Relaxed structures from a DFT study of these cases:
- interstitial F in Ta4N5 (I4/m)
- a neutral N vacancy in Ta4N5 (I4/m); the lowest of the inequivalent N sites
- F trapped at a vacancy of N in Ta4N5 (I4/m); the lowest of the inequivalent N sites
- a neutral Ta vacancy in Ta4N5 (I4/m)
- F trapped at a vacancy of Ta in Ta4N5 (I4/m)
- F migration by the interstitial mechanism in Ta4N5 (I4/m); on the way F takes a site of N and pushes that atom out

They can include metastable forms, forms that only their symmetry keeps from distorting, and reference structures, such as a clean host or a free molecule. Many lattices were held, and may come from another functional. Learned potentials proposed many of the starting structures, and made any amorphous part.

A supercell (1 F, 75 N and 60 Ta atoms), relaxed in r2SCAN:
136
Lattice="10.3099 -3.4366 6.411 -3.4366 -10.3099 -6.411 3.4366 10.3099 -6.411" pbc="T T T"
Ta 1.952 -0.74 -10.693
N 0.007 -0.012 -10.678
Ta 0.72 1.934 -10.639
N 6.218 -2.121 -8.591
N 2.108 -0.636 -8.56
N 0.62 -4.769 -8.542
N 3.428 -3.455 -8.508
Ta 1.486 -2.727 -8.518
N -0.632 -2.129 -8.503
Ta 4.138 -1.501 -8.53
N 4.738 0.595 -8.53
Ta 2.692 1.47 -8.546
N 3.455 3.382 -8.549
Ta 1.502 4.144 -8.535
N 2.095 6.254 -8.545
Ta -0.716 -8.807 -6.462
N 5.61 -4.055 -6.461
N 4.071 -1.268 -6.471
Ta 0.722 1.959 -6.455
N 0.019 -6.864 -6.393
Ta -1.932 -6.152 -6.434
N 2.806 -5.596 -6.355
Ta 0.738 -4.918 -6.425
N -1.307 -4.079 -6.375
N 1.277 -2.794 -6.352
N 8.195 -2.795 -6.433
Ta 6.178 -1.915 -6.424
Ta 1.92 -0.717 -6.429
Ta 8.845 -0.717 -6.39
N -0.002 -0.005 -6.4
N 6.892 0.01 -6.4
Ta 4.937 0.724 -6.392
N 2.8 1.305 -6.395
Ta 7.603 1.943 -6.366
N 5.576 2.786 -6.418
N 4.067 5.545 -6.382
N 2.777 8.176 -6.411
Ta 1.954 -7.617 -6.343
N 3.566 -3.36 -4.772
Ta 5.41 -4.16 -4.38
Ta 4.216 -1.467 -4.393
Ta 1.475 -9.601 -4.274
N -0.643 -9.023 -4.299
Ta 4.138 -8.381 -4.276
N 2.12 -7.476 -4.277
N 4.752 -6.242 -4.25
N 7.517 -4.764 -4.296
Ta 8.379 -2.713 -4.281
N -0.591 -2.11 -4.273
N 6.255 -2.138 -4.265
N 2.168 -0.651 -4.276
N 8.997 -0.62 -4.281
N 4.772 0.64 -4.293
Ta 9.6 1.502 -4.274
N 7.497 2.123 -4.268
Ta 5.369 2.72 -4.256
N 3.441 3.433 -4.262
Ta 8.366 4.159 -4.317
N 6.237 4.746 -4.264
Ta 4.161 5.401 -4.257
N 2.135 6.241 -4.279
N 4.755 7.501 -4.258
Ta 9.584 -5.39 -4.24
Ta 2.798 -5.256 -4.224
N 0.698 -4.696 -4.214
Ta 1.622 -2.734 -4.198
Ta 2.706 1.469 -4.227
Ta 1.519 4.149 -4.236
F 2.952 -3.661 -2.724
Ta 6.157 -8.82 -2.169
Ta 1.967 -7.683 -2.211
Ta 7.599 -4.92 -2.191
N 5.572 -4.088 -2.178
N 4.073 -1.279 -2.178
Ta 8.8 -0.719 -2.173
N 6.865 -0.008 -2.155
Ta 4.937 0.726 -2.187
Ta 7.595 1.944 -2.177
N 8.18 4.074 -2.161
N 5.565 -10.943 -2.126
N 8.192 -9.687 -2.132
N 4.087 -8.223 -2.117
Ta 8.814 -7.596 -2.121
N 6.883 -6.867 -2.141
Ta 4.934 -6.174 -2.108
N 2.766 -5.79 -2.106
Ta 0.665 -5 -2.077
N 8.181 -2.808 -2.128
N 1.087 -2.694 -2.082
Ta 6.139 -1.966 -2.103
N 10.926 -1.336 -2.139
Ta 1.927 -0.679 -2.1
N 9.678 1.294 -2.115
N 2.833 1.365 -2.135
Ta 0.725 1.94 -2.143
N 5.57 2.808 -2.096
Ta 6.143 4.913 -2.092
N 10.897 5.569 -2.113
Ta 8.821 6.15 -2.111
N 7.513 -11.617 0.027
N 6.256 -8.994 -0.02
N 4.765 -6.247 0.001
Ta 2.711 -5.39 -0.011
N 7.494 -4.734 -0.029
Ta 5.363 -4.154 -0.013
N 3.409 -3.437 -0.019
Ta 1.464 -2.712 0.001
Ta 8.385 -2.729 0.019
N 6.24 -2.105 -0.028
Ta 4.143 -1.492 -0.001
N 2.102 -0.633 0.007
N 9 -0.636 -0.014
N 4.736 0.625 -0.028
N 11.624 0.624 0.025
Ta 9.59 1.485 0.037
N 7.521 2.117 -0.019
Ta 12.264 2.703 -0.042
N 10.311 3.423 0.005
Ta 8.364 4.155 0.005
Ta 11.026 5.36 0.022
Ta 9.566 -5.396 0.06
N 8.19 -9.664 2.128
N 6.878 -6.872 2.137
Ta 7.58 -4.924 2.142
N 5.54 -4.076 2.14
N 8.167 -2.799 2.124
Ta 6.128 -1.954 2.055
N 4.062 -1.343 2.15
N 10.944 -1.304 2.115
Ta 8.811 -0.715 2.137
N 6.86 -0.017 2.118
N 9.683 1.323 2.137
Ta 8.835 -7.577 2.191
Ta 9.525 -5.32 4.203
Ta 8.326 -2.687 4.241
N 10.281 -3.418 4.254

A supercell (1 F, 74 N and 60 Ta atoms), relaxed in r2SCAN:
135
Lattice="10.3099 -3.4366 6.411 -3.4366 -10.3099 -6.411 3.4366 10.3099 -6.411" pbc="T T T"
Ta 1.955 -0.716 -10.685
N 0.003 -0.033 -10.685
Ta 0.715 1.942 -10.686
N 0.627 -4.743 -8.574
N -0.625 -2.122 -8.573
N 6.256 -2.129 -8.573
N 2.131 -0.63 -8.571
N 4.74 0.632 -8.571
N 2.112 6.258 -8.586
N 3.436 -3.418 -8.527
Ta 1.494 -2.704 -8.507
Ta 4.178 -1.488 -8.512
Ta 2.693 1.491 -8.512
N 3.436 3.421 -8.527
Ta 1.504 4.167 -8.49
Ta -1.932 -6.143 -6.468
Ta 0.711 -4.938 -6.469
Ta 6.141 -1.939 -6.452
Ta 8.807 -0.708 -6.468
Ta 0.73 1.942 -6.452
Ta -0.743 -8.819 -6.446
N 0 -6.889 -6.431
N 2.808 -5.564 -6.384
N -1.325 -4.052 -6.372
N 5.56 -4.059 -6.385
N 1.305 -2.82 -6.385
N 8.18 -2.805 -6.386
N 4.067 -1.303 -6.387
Ta 1.946 -0.741 -6.447
N 0.016 0 -6.431
N 6.856 0.002 -6.431
Ta 4.926 0.744 -6.446
N 2.805 1.305 -6.387
N 5.567 2.823 -6.385
N 4.064 5.568 -6.384
N 2.811 8.187 -6.386
Ta 1.479 -9.592 -4.273
N -0.652 -9.002 -4.273
Ta 4.194 -8.316 -4.273
N 2.138 -7.518 -4.273
N 4.741 -6.216 -4.273
Ta 2.694 -5.376 -4.273
Ta 9.552 -5.428 -4.273
N 0.689 -4.842 -4.273
N 7.528 -4.739 -4.274
Ta -1.195 -4.312 -4.273
Ta 5.431 -4.192 -4.273
N 3.472 -3.432 -4.273
Ta 1.495 -2.723 -4.273
Ta 8.368 -2.693 -4.275
N -0.72 -2.191 -4.274
N 6.228 -2.135 -4.274
Ta 4.154 -1.479 -4.273
N 2.13 -0.652 -4.274
N 8.906 -0.687 -4.27
N 4.743 0.653 -4.274
Ta 9.433 1.196 -4.278
Ta 2.72 1.481 -4.274
N 7.592 2.193 -4.273
Ta 5.377 2.724 -4.274
N 3.401 3.434 -4.274
Ta 1.442 4.195 -4.274
Ta 8.066 4.315 -4.274
N 6.183 4.842 -4.274
Ta 4.177 5.379 -4.274
N 2.131 6.22 -4.274
N 4.734 7.519 -4.274
N 5.566 -10.938 -2.162
N 8.186 -9.684 -2.162
N 4.061 -8.184 -2.162
N 2.808 -5.565 -2.163
N 5.56 -4.058 -2.161
N 1.304 -2.819 -2.162
N 8.181 -2.809 -2.165
N 4.068 -1.302 -2.16
N 10.925 -1.305 -2.162
N 2.806 1.306 -2.16
N 9.692 1.323 -2.177
N 5.566 2.824 -2.162
N 8.197 4.054 -2.176
N 10.923 5.546 -2.175
Ta 6.146 -8.808 -2.076
Ta 1.941 -7.604 -2.095
Ta 8.808 -7.597 -2.077
N 6.872 -6.873 -2.127
Ta 4.938 -6.144 -2.076
Ta 0.71 -4.939 -2.077
Ta 7.598 -4.937 -2.077
Ta 6.143 -1.939 -2.095
Ta 1.946 -0.74 -2.101
Ta 8.805 -0.711 -2.072
N 0.016 0.002 -2.117
N 6.857 0.003 -2.115
Ta 4.926 0.745 -2.101
Ta 0.732 1.942 -2.096
Ta 7.603 1.936 -2.079
Ta 6.161 4.942 -2.077
Ta 8.805 6.144 -2.08
Ta 4.167 -8.376 -0.056
Ta 2.725 -5.367 -0.06
Ta 9.579 -5.369 -0.057
Ta 5.369 -4.166 -0.056
Ta 8.378 -2.721 -0.064
Ta 9.584 1.505 -0.06
Ta 12.244 2.712 -0.06
Ta 8.374 4.165 -0.059
Ta 11.036 5.376 -0.06
N 7.489 -11.615 0.025
N 6.259 -8.981 0.038
N 4.761 -6.256 0.04
N 7.49 -4.756 0.041
N 3.436 -3.418 -0.02
Ta 1.494 -2.704 -0.041
N 6.257 -2.129 0.026
Ta 4.178 -1.488 -0.036
N 2.132 -0.63 0.024
N 9.001 -0.624 0.029
N 4.741 0.632 0.024
N 11.623 0.626 0.025
N 7.498 2.125 0.026
Ta 5.378 2.706 -0.041
N 10.31 3.44 -0.009
N 8.117 -9.59 2.137
F 6.88 -6.878 2.137
Ta 7.749 -4.629 2.142
N 5.628 -4.154 2.138
N 8.275 -2.745 2.133
Ta 6.157 -1.938 2.138
N 4.087 -1.306 2.137
N 10.955 -1.298 2.137
Ta 8.815 -0.74 2.138
N 6.869 0.037 2.138
N 9.655 1.306 2.137
Ta 9.579 -5.367 4.33
Ta 8.375 -2.726 4.331

A supercell (1 F, 75 N and 59 Ta atoms), relaxed in r2SCAN:
135
Lattice="10.3099 -3.4366 6.411 -3.4366 -10.3099 -6.411 3.4366 10.3099 -6.411" pbc="T T T"
Ta 1.937 -0.717 -10.657
Ta 0.722 1.934 -10.661
N 0.626 -4.767 -8.599
N 3.432 -3.421 -8.565
Ta 1.485 -2.717 -8.601
N -0.639 -2.141 -8.561
N 6.25 -2.132 -8.558
N 4.752 0.64 -8.575
Ta 2.709 1.494 -8.604
N 2.221 6.178 -8.561
Ta 4.164 -1.467 -8.527
N 2.129 -0.634 -8.526
N 3.487 3.427 -8.485
Ta 1.531 4.145 -8.485
Ta 0.701 -4.896 -6.473
Ta -0.74 -8.844 -6.388
Ta 1.866 -7.577 -6.449
N -0.044 -6.863 -6.424
Ta -1.958 -6.152 -6.413
N 2.766 -5.567 -6.442
N -1.343 -4.052 -6.4
N 5.51 -4.038 -6.427
N 1.293 -2.81 -6.421
N 8.167 -2.787 -6.418
Ta 6.15 -1.917 -6.427
N 4.036 -1.398 -6.399
Ta 1.971 -0.745 -6.373
Ta 8.801 -0.735 -6.391
N 0.019 -0.004 -6.399
N 6.893 0.023 -6.415
Ta 4.926 0.636 -6.427
N 2.796 1.275 -6.426
Ta 0.715 1.926 -6.388
N 5.533 2.734 -6.436
N 2.783 8.235 -6.415
N 3.801 5.683 -6.324
Ta 4.175 -8.301 -4.372
Ta 9.553 -5.406 -4.362
Ta 2.71 -5.342 -4.365
Ta 5.423 2.735 -4.432
Ta 8.248 4.179 -4.375
Ta 1.53 -9.612 -4.287
N -0.619 -8.983 -4.291
N 2.138 -7.541 -4.341
N 4.758 -6.23 -4.276
N 7.5 -4.75 -4.25
Ta 5.374 -4.165 -4.34
N 10.302 -3.456 -4.281
N 3.425 -3.419 -4.283
N 6.236 -2.142 -4.272
Ta 4.155 -1.477 -4.285
N 2.113 -0.612 -4.276
N 8.995 -0.625 -4.308
N 4.748 0.666 -4.268
Ta 9.617 1.541 -4.309
N 7.512 2.122 -4.261
N 3.454 3.423 -4.31
Ta 1.493 4.158 -4.318
Ta 4.156 5.359 -4.311
N 4.748 7.506 -4.321
N 0.668 -4.739 -4.225
Ta 1.472 -2.707 -4.231
Ta 8.37 -2.717 -4.232
N -0.62 -2.128 -4.231
Ta 2.708 1.503 -4.247
N 6.18 4.717 -4.229
N 2.087 6.242 -4.239
N 2.781 -5.758 -2.449
N 8.173 -9.678 -2.168
N 4.093 -8.214 -2.195
N 5.542 -4.074 -2.158
N 4.086 -1.293 -2.159
Ta 1.952 -0.748 -2.181
Ta 8.832 -0.729 -2.207
N 6.902 0.023 -2.157
N 9.682 1.312 -2.177
Ta 0.724 1.928 -2.181
N 5.588 2.807 -2.174
N 8.179 4.092 -2.2
N 5.568 -10.944 -2.098
Ta 6.156 -8.805 -2.107
Ta 8.816 -7.587 -2.08
N 6.856 -6.864 -2.125
Ta 4.87 -6.163 -2.065
Ta 7.576 -4.937 -2.126
N 8.204 -2.817 -2.107
Ta 6.176 -1.921 -2.136
N 10.941 -1.315 -2.11
N 0.009 -0.024 -2.129
Ta 4.949 0.718 -2.134
N 2.806 1.296 -2.108
Ta 7.602 1.977 -2.092
Ta 6.148 4.946 -2.122
N 10.962 5.563 -2.15
Ta 8.81 6.151 -2.098
Ta 2.003 -7.641 -2.046
N 1.343 -2.842 -2.03
Ta 0.848 -4.992 -1.863
F 2.448 -4.853 -0.493
N 7.523 -11.62 -0.012
N 6.24 -8.992 0
Ta 4.154 -8.297 -0.016
N 4.781 -6.222 -0.023
Ta 9.59 -5.361 0.03
N 7.499 -4.748 -0.012
Ta 5.397 -4.228 0.009
Ta 8.37 -2.709 0.019
N 6.27 -2.141 0.005
Ta 4.347 -1.259 -0.01
N 2.201 -0.781 0.007
N 9.014 -0.637 -0.012
N 11.622 0.644 0.004
N 4.827 0.736 -0.001
Ta 9.572 1.483 -0.021
N 7.473 2.122 -0.027
Ta 12.149 2.784 0.017
N 10.223 3.467 -0.024
Ta 8.325 4.181 -0.029
Ta 10.986 5.407 0.019
Ta 1.809 -2.942 0.062
N 3.716 -3.145 0.172
Ta 8.866 -7.599 2.09
N 6.861 -6.861 2.124
Ta 7.596 -4.973 2.11
N 8.215 -2.832 2.114
Ta 6.189 -1.921 2.149
N 10.93 -1.315 2.124
N 6.907 0.038 2.136
N 8.177 -9.673 2.17
N 5.588 -4.081 2.17
N 4.084 -1.257 2.168
Ta 8.815 -0.727 2.181
N 9.669 1.312 2.157
Ta 8.382 -2.727 4.214
Ta 9.597 -5.42 4.36

A supercell (1 F, 75 N and 59 Ta atoms), relaxed in r2SCAN:
135
Lattice="10.3099 -3.4366 6.411 -3.4366 -10.3099 -6.411 3.4366 10.3099 -6.411" pbc="T T T"
Ta 1.94 -0.691 -10.675
Ta 0.72 1.945 -10.632
N 0.641 -4.746 -8.59
N -0.656 -2.129 -8.574
N 6.222 -2.147 -8.582
Ta 2.711 1.507 -8.576
Ta 1.517 4.148 -8.555
N 3.435 -3.422 -8.547
Ta 1.48 -2.719 -8.549
Ta 4.162 -1.469 -8.502
N 2.13 -0.622 -8.545
N 4.758 0.668 -8.549
N 3.481 3.429 -8.502
N 2.12 6.247 -8.525
Ta -0.755 -8.811 -6.411
Ta 1.878 -7.554 -6.411
N -0.027 -6.835 -6.411
Ta -1.96 -6.145 -6.411
N 2.806 -5.569 -6.411
Ta 0.721 -4.882 -6.411
N -1.321 -4.071 -6.411
N 5.526 -4.063 -6.411
N 1.307 -2.804 -6.412
N 8.179 -2.829 -6.411
Ta 6.148 -1.929 -6.412
N 4.003 -1.41 -6.411
Ta 8.809 -0.77 -6.411
Ta 1.922 -0.731 -6.41
N 6.918 0.012 -6.411
Ta 4.96 0.58 -6.411
N 2.779 1.274 -6.411
Ta 0.698 1.932 -6.411
N 5.565 2.68 -6.411
N 4.063 5.66 -6.411
N 2.794 8.217 -6.411
Ta 5.441 2.741 -4.397
Ta 4.178 5.36 -4.362
Ta 1.51 -9.586 -4.258
N -0.615 -8.963 -4.287
Ta 4.168 -8.329 -4.343
N 2.145 -7.511 -4.286
Ta 2.708 -5.352 -4.308
Ta 9.568 -5.373 -4.314
Ta 5.376 -4.182 -4.316
N 3.436 -3.422 -4.275
N 10.29 -3.431 -4.272
Ta 1.48 -2.719 -4.274
Ta 8.34 -2.72 -4.301
Ta 4.161 -1.468 -4.32
N 2.128 -0.621 -4.276
N 9.002 -0.642 -4.26
N 4.757 0.668 -4.274
Ta 9.612 1.49 -4.293
N 3.481 3.429 -4.32
Ta 1.517 4.148 -4.266
Ta 8.339 4.077 -4.35
N 2.12 6.247 -4.297
N 4.733 7.523 -4.279
N 4.748 -6.236 -4.243
N 0.642 -4.745 -4.231
N 7.489 -4.748 -4.243
N -0.655 -2.129 -4.248
N 6.22 -2.15 -4.239
Ta 2.711 1.507 -4.246
N 7.517 2.078 -4.236
N 6.183 4.647 -4.12
N 2.747 -5.663 -2.29
N 5.566 -10.952 -2.151
N 4.081 -8.231 -2.175
Ta 8.833 -7.604 -2.173
N 6.893 -6.876 -2.156
N 4.067 -1.26 -2.177
Ta 4.947 0.725 -2.153
N 9.675 1.286 -2.159
Ta 0.721 1.945 -2.19
N 8.184 4.076 -2.168
N 10.925 5.562 -2.167
N 8.204 -9.691 -2.138
Ta 6.175 -8.82 -2.118
Ta 4.902 -6.232 -2.061
Ta 7.571 -4.92 -2.054
N 5.51 -4.105 -2.098
N 1.295 -2.786 -2.132
N 8.168 -2.819 -2.148
Ta 6.14 -1.942 -2.09
N 10.931 -1.318 -2.104
Ta 1.94 -0.69 -2.148
Ta 8.79 -0.735 -2.117
N 6.876 0.012 -2.121
N 2.822 1.348 -2.124
Ta 7.604 1.981 -2.068
N 5.581 2.799 -2.125
Ta 6.143 4.958 -2.103
Ta 8.813 6.13 -2.094
Ta 2.004 -7.569 -2.014
Ta 0.741 -4.951 -2.049
N 7.51 -11.612 0
N 6.244 -9.034 0
Ta 4.214 -8.285 0
N 5.035 -6.376 0
Ta 9.564 -5.392 0.001
F 3.172 -5.127 0.001
N 7.43 -4.74 0
Ta 4.967 -4.262 0
N 10.295 -3.445 0
N 3.448 -2.977 -0.001
Ta 1.548 -2.719 0.001
Ta 8.34 -2.741 0
N 6.17 -2.195 0
Ta 4.289 -1.206 0
N 2.122 -0.618 0
N 8.982 -0.628 0
N 11.612 0.645 0
N 4.807 0.774 0
Ta 9.585 1.497 0
N 7.474 2.11 0
Ta 12.251 2.735 -0.001
N 10.286 3.429 0
Ta 8.349 4.155 0
Ta 10.995 5.374 0
N 8.203 -9.691 2.138
Ta 7.572 -4.92 2.054
N 5.509 -4.106 2.098
N 8.167 -2.819 2.148
Ta 6.138 -1.943 2.091
N 10.931 -1.318 2.104
Ta 8.791 -0.735 2.117
N 6.876 0.011 2.121
Ta 8.833 -7.604 2.174
N 6.893 -6.876 2.157
N 4.066 -1.26 2.177
N 9.675 1.287 2.158
Ta 9.568 -5.372 4.314
N 10.291 -3.431 4.271
Ta 8.34 -2.72 4.301

A supercell (1 F, 75 N and 59 Ta atoms), relaxed in r2SCAN:
135
Lattice="10.3099 -3.4366 6.411 -3.4366 -10.3099 -6.411 3.4366 10.3099 -6.411" pbc="T T T"
N 0.001 0.004 -10.659
Ta 1.948 -0.709 -10.618
Ta 0.723 1.954 -10.624
N 0.645 -4.729 -8.55
Ta 1.477 -2.696 -8.555
N -0.629 -2.113 -8.554
N 6.224 -2.15 -8.565
Ta 2.717 1.521 -8.558
N 3.42 -3.417 -8.523
Ta 4.163 -1.465 -8.509
N 2.118 -0.6 -8.54
N 4.749 0.667 -8.546
N 3.486 3.431 -8.498
Ta 1.521 4.161 -8.516
N 2.133 6.245 -8.544
Ta 1.931 -0.729 -6.457
Ta -0.752 -8.828 -6.441
Ta 1.865 -7.57 -6.36
N -0.039 -6.846 -6.382
Ta -1.96 -6.133 -6.378
N 2.8 -5.583 -6.359
Ta 0.708 -4.893 -6.354
N -1.342 -4.055 -6.41
N 5.538 -4.06 -6.402
N 1.278 -2.801 -6.372
N 8.177 -2.802 -6.4
Ta 6.152 -1.928 -6.393
N 4.016 -1.406 -6.424
Ta 8.811 -0.761 -6.436
N 6.909 0.01 -6.407
Ta 4.949 0.605 -6.389
N 2.789 1.274 -6.393
Ta 0.7 1.936 -6.443
N 5.562 2.717 -6.395
N 4.124 5.643 -6.391
N 2.782 8.197 -6.394
Ta 5.412 2.704 -4.386
Ta 8.226 4.181 -4.438
Ta 4.154 5.339 -4.356
Ta 1.506 -9.584 -4.282
N -0.624 -8.988 -4.294
Ta 4.169 -8.337 -4.342
Ta 2.708 -5.371 -4.277
Ta 9.605 -5.39 -4.261
N 7.515 -4.743 -4.299
Ta 5.363 -4.162 -4.308
N 3.43 -3.422 -4.263
N -0.646 -2.113 -4.285
Ta 4.168 -1.457 -4.325
N 2.123 -0.632 -4.301
N 9.003 -0.633 -4.306
N 4.755 0.657 -4.25
Ta 9.61 1.53 -4.303
N 3.463 3.403 -4.315
Ta 1.521 4.157 -4.322
N 2.125 6.252 -4.257
N 4.764 7.506 -4.321
N 2.151 -7.501 -4.233
N 4.754 -6.228 -4.241
N 0.634 -4.733 -4.206
Ta 1.492 -2.71 -4.209
Ta 8.365 -2.722 -4.218
N 6.239 -2.142 -4.247
Ta 2.687 1.477 -4.219
N 7.521 2.132 -4.243
N 6.075 4.569 -3.951
N 8.19 -9.684 -2.152
N 4.091 -8.215 -2.167
N 6.889 -6.879 -2.18
N 2.785 -5.619 -2.18
N 5.55 -4.098 -2.159
N 4.075 -1.23 -2.18
Ta 1.944 -0.684 -2.155
Ta 8.797 -0.73 -2.166
N 9.668 1.302 -2.16
Ta 0.715 1.95 -2.162
N 8.169 4.094 -2.176
N 5.547 -10.942 -2.12
Ta 6.197 -8.8 -2.119
Ta 8.844 -7.603 -2.133
Ta 4.87 -6.195 -2.066
Ta 7.589 -4.955 -2.139
N 1.296 -2.781 -2.119
N 8.192 -2.832 -2.123
Ta 6.167 -1.912 -2.131
N 10.928 -1.31 -2.118
N 6.901 0.049 -2.137
Ta 4.972 0.708 -2.139
N 2.819 1.362 -2.123
N 5.575 2.768 -2.059
N 10.917 5.547 -2.135
Ta 8.785 6.14 -2.091
Ta 2.014 -7.577 -1.992
Ta 0.749 -4.955 -2.037
Ta 7.617 2.039 -2.046
Ta 6.128 4.967 -2.017
N 3.502 -3.057 -0.233
N 5.08 -6.398 -0.08
N 7.52 -11.613 0.016
N 6.247 -9.035 -0.007
Ta 4.198 -8.306 0
Ta 9.563 -5.383 -0.03
N 7.441 -4.707 0.014
Ta 5.246 -4.235 -0.042
N 10.299 -3.44 -0.019
Ta 1.635 -2.744 -0.049
Ta 8.345 -2.731 -0.032
N 6.198 -2.174 -0.02
Ta 4.285 -1.256 0.023
N 2.15 -0.653 0.02
N 9.003 -0.632 0.014
N 11.636 0.63 -0.013
N 4.802 0.733 -0.011
Ta 9.597 1.496 0.011
N 7.484 2.101 0.012
Ta 12.279 2.724 0.024
N 10.321 3.435 0.006
Ta 8.381 4.14 0.013
Ta 11.008 5.389 -0.042
F 3.509 -5.019 0.658
Ta 8.791 -7.57 2.123
N 5.535 -4.07 2.137
N 8.18 -2.811 2.107
Ta 6.148 -1.929 2.105
N 10.939 -1.312 2.106
N 6.887 0.015 2.135
N 8.182 -9.677 2.176
N 6.808 -6.838 2.157
Ta 7.566 -4.929 2.183
N 4.07 -1.287 2.179
Ta 8.813 -0.735 2.187
N 9.675 1.294 2.162
Ta 8.357 -2.721 4.242
Ta 9.568 -5.381 4.279
N 10.299 -3.437 4.272
